- Zr₄CO (Pnc2), neutral interstitial Zr (Zrᵢ), 24-atom supercell, elemental reference states: DFT-HSE06 (remark: doubtful: it includes the strain energy of another functional's geometry) defect formation energy 5.3 eV
- SnGe₄SiN₈ (F4̄3m), neutral N monovacancy (VN) (next to 3 Ge and 1 Si), 28-atom supercell, elemental reference states: DFT-PBEsol defect formation energy 3.2 eV
- La₅Ru₃Ga₂ (I2₁3), neutral Ru-on-La antisite (RuLa) (4-fold site), 40-atom supercell, elemental reference states: r2SCAN+SOC (remark: doubtful: it includes the strain energy of another functional's geometry) defect formation energy 2.1 eV
- In₂GaAlP₄ (Pc), neutral P monovacancy (VP) (next to 1 Ga and 3 In), 32-atom supercell, elemental reference states: MACE-MPA-0 (machine-learned potential) defect formation energy 1.6 eV
- RbIn4 (I4/mmm), neutral In vacancy (5-fold site), 25-atom cell, In-rich: r2SCAN+SOC (remark: doubtful: it includes the strain energy of another functional's geometry) defect formation energy 1.3 eV
- CaYCu₂Ge₂ (P3̄m1), neutral Y-on-Cu antisite (YCu), 24-atom supercell, elemental reference states: DFT-r2SCAN defect formation energy 0.9 eV
- TaNbCu₂Al₂ (Amm2), neutral Cu monovacancy (VCu) (site 3 of 3), 36-atom supercell, elemental reference states: MACE-MPA-0 (machine-learned potential) defect formation energy 1.5 eV
- Bi₂OS₂ (Cmc2₁), neutral Bi monovacancy (VBi) (4-fold site), 30-atom supercell, elemental reference states: MACE-MPA-0 (machine-learned potential) (remark: doubtful: it relaxed to a cell whose proportions differ from the given one's by over 8%) defect formation energy 2.4 eV
- MgScCo₄B₄ (P4/mmm), neutral Co-on-B antisite (CoB) (site 1 of 2), 40-atom supercell, elemental reference states: DFT-HSE06 (remark: doubtful: it includes the strain energy of another functional's geometry) defect formation energy 2.7 eV
- Ti₂RhPdGa₂ (P6̄m2), neutral Rh-on-Ga antisite (RhGa) (next to 3 Pd, 2 Rh and 6 Ti), 36-atom supercell, elemental reference states: BEEF-vdW (remark: doubtful: it includes the strain energy of another functional's geometry) defect formation energy 0.3 eV
- NbMo₃C₂N₂ (P6̄m2), neutral Nb-on-Mo antisite (NbMo) (next to 3 C and 3 N), 32-atom supercell, elemental reference states: optPBE-vdW (remark: doubtful: it includes the strain energy of another functional's geometry) defect formation energy -0.8 eV
- TaNb₂Ir (P4₂/mmc), neutral Ta monovacancy (VTa), 32-atom supercell, elemental reference states: DFT-PBEsol defect formation energy 3.3 eV